Calculated properties

With r2SCAN+rVV10, we obtain for LiSb4Se4S4 (#216) (element: Sb) a ¹²¹Sb Mössbauer IS range among sites of 0.00 mm/s and a quadrupole coupling eQV_zz of ¹²¹Sb of 0.03 mm/s.